Mg2Pd2Ga3 (C2/m) by r2SCAN -> room-temperature resistivity 15.0 uOhm cm
Ca3GaAs3 (Pnma) by r2SCAN -> static dielectric constant 18.3
LaBSe3 (Pna21) by r2SCAN (remark: without LO-TO splitting) -> ω_max(Γ) 763 cm⁻¹
YBiTe3 (P21/m), at a temperature of 600 K by r2SCAN+rVV10 -> 50% thermal conductivity accumulation frequency at 100 nm grain size 26 cm⁻¹, 90% thermal conductivity accumulation frequency at 100 nm grain size 90 cm⁻¹